1. B-doped wurtzite AlN with B on 16.7% of cation sites, (0001) film, εxx = εyy = -1%, single SQS cell (Al40B8N48), single ferroelectric domain: DFT-PBEsol (remark: the same calculation in r2SCAN+rVV10 missed its lab check; functionals disagree widely) d33,f (clamped film, out-of-plane) 2.62 pm/V
2. Pt5SiSb (P4/mmm), r2SCAN structure: r²SCAN + Boltzmann transport with a constant mean free path (remark: this method missed its lab check) apparent Hall density at T = 295 K based on the magnitude of the average RH 2.64 ×10²² cm⁻³, Hall mobility per nanometre of carrier mean free path (T = 295 K) 1.44 cm² V⁻¹ s⁻¹
3. an isolated pair of neutral Se and Y atoms, lowest electronic state found, relative to the separate atoms: scalar-relativistic PBE0 (remark: not checked against measurements) pair potential V(r) at r = 0.3 Å 8435.5 eV, pair potential V(r) at r = 0.35 Å 5700.4 eV, pair potential V(r) at r = 0.4 Å 3941.6 eV, pair potential V(r) at r = 0.45 Å 2831.3 eV, pair potential V(r) at r = 0.5 Å 2107.0 eV, pair potential V(r) at r = 0.6 Å 1132.8 eV
4. gas-phase dissociative electron attachment e⁻ + BCl(OiPr) → B(OiPr) + Cl⁻: PBE0-D3(BJ)//ωB97X-D3(BJ) (remark: not checked against measurements) 0 K thermochemical threshold energy -0.10 eV
5. bare Mo(110), H2 adsorbed on a full inhibitor layer of 3-hexyne (bound by hexyne → C6H9* + ½ H2; 3.3 per nm²), 1.54 nm² cell: RPBE//r²SCAN+rVV10 (remark: r2SCAN+rVV10 missed its lab check on layers' densities and losses; the reference surface relaxed to a lower form) molecular E_ads, negative for exothermic adsorption 0.21 eV
6. amorphous InGaZnO_x (In/Ga/Zn molar ratio 2/1/2), Ga atom (bonded to 4 O at 1.82 to 1.88 Å) (the lower in coupling of 2 such), pristine, quenched model 1: LAK on r²SCAN geometries (remark: such values missed their lab check; a learned potential made the glass) C_Q (e²qQ/h) of ⁷¹Ga -17.4 MHz
7. Y:ZrO2 in the antipolar Pbca phase, 6.25 cation% Y, with compensating V_O on 1.56% of O sites, lattice-matched to the polar phase's (111) plane under +2% biaxial strain, own minimum-energy orientation, cation disorder from a single Zr30Y2O63 SQS: DFT-r2SCAN (remark: not checked against measurements) pseudocubic short-axis length 5.113 Å, second-longest pseudocubic lattice parameter 5.166 Å, long-axis lattice parameter of the pseudocubic cell 5.318 Å
8. NH2 on Al/Ir-terminated IrAl(110): rev-vdW-DF2 shortest N-Al distance (adsorbate N, surface Al) 1.94 Å, shortest N-Ir distance (adsorbate N, surface Ir) 2.19 Å, intramolecular N–H bond length of the adsorbed species 1.02 Å
9. clean (0001) surface of ruthenium, dicarbonyl(cyclopentadienyl)cobalt adsorbed on a full inhibitor layer of aniline (bound by aniline → C6H6N* + ½ H2; 1.9 per nm²), less one molecule per cell,, A = 1.57 nm², P = 10 Pa: transition-state theory on rev-vdW-DF2//r²SCAN+rVV10 (remark: not checked against measurements; with estimated vibrations) log10 θeq of the intact molecule at 250 °C, neglecting reactions 0.0
10. amorphous-phase InGaZnO4, O atom (bonded to 2 Ga and 1 Zn; 3.16 Å from the defect) at an O vacancy holding two H (charge 0; as two H on metals; the missing O was bonded to 1 Ga and 2 Zn; nearest metals Zn at 1.5 Å, Zn at 2.7 Å, Zn at 2.8 Å, Zn at 3.5 Å and Ga at 3.5 Å): LAK on r²SCAN geometries (remark: such values missed their lab check; a learned potential made the glass; the structure isn't a minimum in HSE06; includes a lasting rearrangement of the glass) ¹⁷O quadrupolar coupling constant C_Q 4.41 MHz
11. gas-phase reaction Cu(NEtMe) → Cu(NHMe) + C2H4: transition-state theory on ωB97M(2)//PBE0-D3(BJ) (remark: not checked against measurements; the program warned about an electronic state) lg(k∞/s⁻¹) at T = 200 °C -12.7, lg(k∞/s⁻¹) at T = 300 °C -8.2, lg(k∞/s⁻¹) at T = 400 °C -5.0
12. chlorine-passivated silicon (001) 2×1 surface with one buried C atom just under the reaction site, reaction H2(g) + Cl* → H* + HCl(g) (exchange with a surface group; the two bonds swap partners) at a surface Si atom, 2.36 nm² surface cell: transition-state theory on HSE06-D3(BJ)//r²SCAN+rVV10 (remark: not checked against measurements) log10 r (r in s⁻¹ per free site), from the gas phase at 1 Torr and 400 °C -10.2, log10 r (r in s⁻¹ per free site), from the gas phase at 1 Torr and 600 °C -6.9, log10 r (r in s⁻¹ per free site), from the gas phase at 1 Torr and 800 °C -4.9, log10 r (r in s⁻¹ per free site), from the gas phase at 1 Torr and 1000 °C -3.4